Calculated properties

Task: estimate the ωB97X-D3(BJ) result for gaseous InO(OH)⁻ (doublet, anion of: hydroxooxoindium).
Answer: shortest centre–ligand In–O bond distance 1.966 Å, longest centre–ligand distance r_max(In–O) 2.103 Å and angle subtended at In by two O atoms 114 °

Task: estimate the ωB97X-D3(BJ) result for gaseous In(O2CH)2 (name: bis(formato)indium).
Answer: shortest centre–ligand In–O bond distance 2.214 Å, longest centre–ligand distance r_max(In–O) 2.284 Å, min ∠O-In-O 59 ° and largest ∠O–In–O 137 °

Q: What does ωB97X-D3(BJ) give for gaseous In(OAc)⁻ (doublet, anion of: (acetato)indium)?
A: The shortest centre–ligand In–O bond distance is 2.516 Å, the longest centre–ligand distance r_max(In–O) is 2.529 Å and the angle subtended at In by two O atoms is 52 °.

Q: What does PBE0-D3(BJ) give for gaseous [In(OiPr)3]2?
A: The closest In-O separation between the central atom and its ligands is 1.990 Å, the maximum In-O distance between the central atom and its ligands is 2.130 Å, the IAO atomic charge at the In centre is 1.26 e, the net Bader charge on the In center is 1.89 e and the interatomic distance between the two central atoms is 3.298 Å.

Q: What does PBE0-D3(BJ) give for gaseous [In(OH)3]2?
A: The closest In-O separation between the central atom and its ligands is 1.977 Å, the maximum In-O distance between the central atom and its ligands is 2.138 Å, the IAO atomic charge at the In centre is 1.40 e, the net Bader charge on the In center is 1.91 e and the interatomic distance between the two central atoms is 3.312 Å.